Computed values

formula, method, remark, result
Pb3Bi/a-SiO2 stack, r²SCAN, a learned potential made the glass, effective work function 3.899 eV; work function of the parted electrode 3.892 eV; unrelaxed work of separation 0.057 J/m²
"crystalline Ir/a-ZrO2 stack, with 2 O/nm² at the interface", r²SCAN, a learned potential made the glass; this method failed its lab check, effective work function 5.327 eV
Cd3Co/a-Al2O3 stack, r²SCAN, a learned potential made the glass; this method failed a lab check: effective work function on HfO₂, effective work function 3.993 eV
Bi3Co/a-HfO2 stack, r²SCAN, a learned potential made the glass; this method failed a lab check: effective work function on HfO₂, effective work function 4.385 eV
crystalline NbTc on amorphous ZrO2 with 4.5 O/nm² between them, r²SCAN, a learned potential made the glass; this method failed its lab check, effective work function 4.082 eV
"largely disordered IrZr/a-HfO2 stack, with 2 O/nm² at the interface", r²SCAN, a learned potential made the glass; this method failed its lab check, effective work function 3.985 eV
"crystalline V/a-ZrO2 stack, with 2 O/nm² at the interface", r²SCAN, a learned potential made the glass; this method failed its lab check, effective work function 3.592 eV
"crystalline Cr/a-ZrO2 stack, with 4.5 O/nm² at the interface", r²SCAN, a learned potential made the glass; this method failed its lab check, effective work function 3.936 eV
crystalline HfWN2/a-HfO2 stack, r²SCAN, a learned potential made the glass; this method failed its lab check, effective work function 4.422 eV
"largely disordered NiY/a-Al2O3 stack, with 2 O/nm² at the interface", r²SCAN, a learned potential made the glass; this method failed its lab check, effective work function 3.195 eV
"crystalline TiN/a-HfSiO4 stack, with 2 O/nm² at the interface", r²SCAN, a learned potential made the glass; this method failed its lab check, effective work function 4.676 eV
"crystalline OsPt/a-ZrO2 stack, with 7 O/nm² at the interface", r²SCAN, a learned potential made the glass; this method failed its lab check, effective work function 6.126 eV
"crystalline HfN/a-ZrO2 stack, with 7 O/nm² at the interface", r²SCAN, a learned potential made the glass; this method failed its lab check, effective work function 3.978 eV
AgIr/a-HfO2 stack, r²SCAN, a learned potential made the glass; this method failed a lab check: effective work function on HfO₂, effective work function 4.091 eV
crystalline NbZn on amorphous ZrO2, r²SCAN, a learned potential made the glass; this method failed its lab check, effective work function 3.857 eV
"crystalline HfWC2/a-Al2O3 stack, with 7 O/nm² at the interface", r²SCAN, a learned potential made the glass; this method failed its lab check, effective work function 4.519 eV